Calculated properties

[optPBE-vdW] SnZn2Sb2 [I4cm], (100) surface, 16.6 Å film: mean density of states in a window of roughly ±0.2 eV centred on EF = 0.273 states/eV per atom
[BEEF-vdW] Sc5GeTe4 [I4/m]: mean density of states in a window of roughly ±0.2 eV centred on EF = 0.647 states/eV per atom
[HSE06] Ni2Al5, film, in (001) orientation,, t ≈ 10 Å, outermost Al atoms replaced with Ti: mean density of states in a window of roughly ±0.2 eV centred on EF = 0.379 states/eV per atom
[rMS-RPBEl] CaLa2P [R-3m]: mean density of states in a window of roughly ±0.2 eV centred on EF = 1.301 states/eV per atom, average vF = 2.055 10⁵ m/s
[TASK] HfPo [P63/mmc]: mean density of states in a window of roughly ±0.2 eV centred on EF = 0.297 states/eV per atom
[TM] HfZr2NbN4 [R3m], (11-20) surface, 6.4 Å film: mean density of states in a window of roughly ±0.2 eV centred on EF = 0.523 states/eV per atom
[HISS] Ti4CoAl3 [Cm], (010) face, 7.5 Å slab: mean density of states in a window of roughly ±0.2 eV centred on EF = 0.563 states/eV per atom
[PBEsol] Au6CuSn12 [R-3], (10-11) face, 7.7 Å slab: mean density of states in a window of roughly ±0.2 eV centred on EF = 0.411 states/eV per atom
[HSE03] FeCo3Ge [Cmcm], (010) face, 14.1 Å slab: mean density of states in a window of roughly ±0.2 eV centred on EF = 0.275 states/eV per atom, spin polarization near the Fermi level = 1.75 %, largest on-site spin moment = 3.198 μB
[HSE06] Mg3Zn2In [P4/mmm], (110) face, 6.9 Å slab (remark: doubtful): mean density of states in a window of roughly ±0.2 eV centred on EF = 0.285 states/eV per atom
[PBEsol] NbPtS2Se2 [Pm], atomically thin sheet, layer count 5: mean density of states in a window of roughly ±0.2 eV centred on EF = 0.525 states/eV per atom
[PBEsol] Sc5SiSe4, film, in (100) orientation,, ~9 Å slab cut parallel to the {310} planes of the cubic parent structure: mean density of states in a window of roughly ±0.2 eV centred on EF = 0.505 states/eV per atom